La₆CSb₂, thin film exposing the (111) face, thickness: approx. 12 Å, indexing: ordered cell, substitution: Y for outermost La
functional: PBEsol
E_vac − EF: 3.5 eV

SmOF [Pnma], (010) surface, 7.4 Å film
functional: PET-OMat-S (machine-learned potential)
surface formation energy: 0.9 J m-2

rhombohedral NiCo₅Rh₂ [R3m, No. 160]
functional: SevenNet-0 (machine-learned potential)
heat of formation: 0.0 eV per atom

orthorhombic CuLi₄NBr₂ [Immm, No. 71], Te dopant on a Br site (TeBr), sublattice concentration 1/10
functional: HSE06
remark: doubtful: it includes the strain energy of another functional's geometry
substitution energy: 2.1 eV

RbNa2TaSe4 [I-42m], P substituting for Se, 1 in 16
functional: HSE06
net magnetic moment of the simulation cell (spin only): 1 μB
highest spin magnetic moment among all atomic sites: 0.284 μB

TiPd14Sn [P4/mmm], neutral Ti-on-Pd antisite (site 3 of 5), 32-atom cell
functional: vdW-DF3-opt2
average DOS within approximately ±0.4 eV of the Fermi level: 0.891 states/eV per atom

TiCu2Al [P2/m], neutral Ti vacancy, 36-atom cell
functional: r2SCAN+rVV10
average DOS within approximately ±0.4 eV of the Fermi level: 0.702 states/eV per atom

Ni₂Pt, thin film exposing the (010) face, t ≈ 11 Å, outermost Ni atoms replaced with Pd
functional: HSE06
remark: doubtful: the cells may be in different spin or electronic states, so their differences needn't come from the stated change
E_vac − EF: 5.1 eV

rhombohedral PtRu [R3̄m, No. 166]
functional: PBEsol
average DOS within approximately ±0.2 eV of the Fermi level: 0.959 states/eV per atom
mean Fermi velocity ⟨vF⟩: 5.294 10⁵ m/s

LaCuS2 [P3m1], (11-20) surface, 12.1 Å film
functional: TASK
electron affinity (EA): 1.5 eV

Al₂NiIr₂Ru₃, thin film exposing the (110) face, slab thickness of about 8 Å, surface indexed in the ordered cell
functional: HSE03
E_vac − EF: 5.1 eV

rhombohedral Al₃Mo₂V₂ [R3̄m, No. 166], neutral Mo vacancy (Vac(Mo)), pure-element reservoirs, 28-atom supercell
functional: HSE06
remark: doubtful: it includes the strain energy of another functional's geometry
E_f: 2.1 eV

tetragonal Ga₃CuIr₄(100) surface [I4/mmm, No. 139], 4.2 Å slab
functional: r²SCAN
average distance from each atom to its closest neighbor: 2.590 Å
height difference between the highest and lowest nuclei in the film: 2.486 Å
shortest interatomic contact: 2.576 Å

monoclinic WAs₂ [C2/m, No. 12]
functional: r²SCAN
average volume per atom: 17 A^3/atom

orthorhombic Bi₄Ni₄Zr₂Hf [Fmm2, No. 42], neutral Ni vacancy (VNi), 33 atoms per supercell
functional: r²SCAN
mean outward NN displacement Δr around the defect: -0.045 Å
maximum host-atom displacement Δr_max: 0.075 Å

orthorhombic RhTa₅(010) surface [Cmmm, No. 65], 13.6 Å slab
functional: PBEsol
E_vac − EF: 4.8 eV

HPbOI [Pnma], (010) surface, 6.3 Å film
functional: r²SCAN
surface formation energy: 0.3 J m-2

tetragonal SrBaCs₂Te₂F₂ [P4mm, No. 99]
functional: HSE06
me*: 0.79 mₑ

scheelite-type BaMoO4 [I41/a], P substituting for Mo, 1 in 4
functional: PBEsol+SOC
net magnetic moment of the simulation cell (spin only): 1 μB
highest spin magnetic moment among all atomic sites: 0.200 μB
max. abs. orbital moment on a single atom: 0.000 μB

FeRuTi₆, thin film exposing the (100) face, t_film ≈ 11 Å, surface ∥ parent {110}_tet, Ni replacing the outermost Fe
functional: AM05
average DOS within approximately ±0.2 eV of the Fermi level: 1.149 states/eV per atom

monoclinic TaHf₂S₅Te [Cm, No. 8]
functional: HSEsol
calculated electronic band gap: 0.0 eV

SnCaBa, thin film exposing the (001) face, t ≈ 10 Å, outermost Ba atoms replaced with Mg
functional: HISS
IP: 3.4 eV

Pb3SnSe2Te2 [Cm]
functional: LDA
remark: doubtful
me*: 0.22 mₑ

monoclinic ordered CdS₀.₇₅Se₀.₂₅ [Cm, No. 8]
functional: OFR2
average volume per atom: 26 A^3/atom

rhombohedral Ti₃LiO₆ [R3, No. 146]
functional: LDA
average DOS within approximately ±0.4 eV of the Fermi level: 0.480 states/eV per atom
highest spin magnetic moment among all atomic sites: 0.009 μB

trigonal TiZr₂Hf₂Se₁₀ [P3m1, No. 156], neutral antisite Zr on the Hf sublattice (ZrHf) (site 1 of 2), 45 atoms per supercell
functional: rev-vdW-DF2
calculated gap between the highest occupied and lowest unoccupied levels: 0.081 eV

tetragonal CuRh₅(110) surface [P4/mmm, No. 123], 7.6 Å slab
functional: r2SCAN+rVV10+SOC
surface formation energy: 2.9 J m-2

Ra2CdBi2 [C2/c], In substituting for Cd, 1 in 6
functional: r2SCAN+SOC
remark: doubtful: it includes the strain energy of another functional's geometry
substitution energy: 0.4 eV

SrMg2I6 [C2/m]
functional: mTASK
calculated electronic band gap: 5.9 eV

rhombohedral ScYCSe(112̄0) surface [R3m, No. 160], 5.4 Å slab
functional: HSE06
surface formation energy: 1.4 J m-2

tetragonal Fe₂VSc(110) surface [P4/mmm, No. 123], 10.3 Å slab
functional: r²SCAN
remark: doubtful: a missing or small moment may come from starting with too little spin, or none
surface formation energy: 2.3 J m-2

tetragonal NiPtW₆ [P4/mmm, No. 123], Mn dopant on a Ni site (MnNi), sublattice concentration 1/4
functional: PBEsol
average DOS within approximately ±0.4 eV of the Fermi level: 0.831 states/eV per atom
spin polarisation near the Fermi level: -1.69 %
net magnetic moment of the simulation cell (spin only): 2.43 μB
highest spin magnetic moment among all atomic sites: 2.163 μB